{"compound": "tetragonal Al1 Cu1 Te2", "space_group": "I-42d", "system": "nickel incorporated on the aluminum sublattice (Ni_Al), doped with 25% nickel", "method": "PBEsol+DMFT", "largest screened d-shell local moment in the paramagnetic phase [Bohr magnetons]": 0.368, "max. d-shell μ_inst [Bohr magnetons]": 1.018}
{"compound": "trigonal Ga3 P1 Sb2", "space_group": "P3m1", "system": "neutral gallium monovacancy (V_Ga) (next to 4 Sb), supercell of 24 atoms", "method": "DFT (PBEsol)", "mean outward relaxation of the nearest neighbours around the defect [Å]": -0.384, "largest displacement of a host atom [Å]": 0.398}